| Formula | Space group | Case | Functional | Result |
|---|---|---|---|---|
| Ni3Ga2Al | P4/mmm | (110) surface, 8.1 Å film | HSE12 | calculated band gap 0.00 eV |
| Au5La4Ca | P4/mmm | (110) face, 10.4 Å film | PBEsol | density of states within about 0.2 eV of the Fermi level 0.841 states/eV per atom |
| CsPo | P63/mmc | - | PET-MAD-S 1.6 (machine-learned potential) | volume 56.0 Å³/atom |
| InCoSc3 | P63/mmc | (10-10) face, 17.7 Å film | r²SCAN | mean distance to the nearest neighbour 2.578 Å; distance between the film's outermost nuclei 16.12 Å; shortest distance between two atoms 2.337 Å |